Computed values

Formula & Space group & Case & Method & Remark & Result \\
\hline
TiSe (titanium monoselenide) & - & thin film exposing the (001) face, about 9 Å thick, with boron in place of the outermost selenium & r2SCAN & - & average DOS within approximately ±0.2 eV of the Fermi level 0.514 states/eV per atom; spin polarization P close to the Fermi level 31.20 %; max. atomic spin moment ms 0.787 μB \\
B20 rhodium germanide & - & - & r2SCAN & doubtful & average DOS within approximately ±0.2 eV of the Fermi level 0.188 states/eV per atom \\
WGeSn & C2/m & (100) surface, 17.3 Å film & PBEsol & - & average DOS within approximately ±0.2 eV of the Fermi level 0.586 states/eV per atom \\
vanadium dioxide(R) & - & (100) facet, t_film = 11.4 Å & PBE & doubtful & average DOS within approximately ±0.2 eV of the Fermi level 0.650 states/eV per atom \\
(001) bcc chromium surface & - & t_film = 9.8 Å & vdW-DF2 & doubtful & average DOS within approximately ±0.2 eV of the Fermi level 0.504 states/eV per atom; spin polarization P close to the Fermi level 12.77 %; max. atomic spin moment ms 2.608 μB \\
hexagonal TiS (titanium monosulfide) & P-6m2 & (11-20) facet, t_film = 9.7 Å & PBEsol & - & average DOS within approximately ±0.2 eV of the Fermi level 0.896 states/eV per atom \\
AgPd2AuSn2 & P-3m1 & (10-10) surface, 16.1 Å film & r2SCAN & doubtful: the cells may differ in a second way, such as a distortion that only some of them made, so their differences needn't come from the stated change & average DOS within approximately ±0.2 eV of the Fermi level 0.325 states/eV per atom \\
Ir (iridium) & - & (110) facet, t_film = 8.1 Å & PBEsol & - & average DOS within approximately ±0.2 eV of the Fermi level 1.159 states/eV per atom \\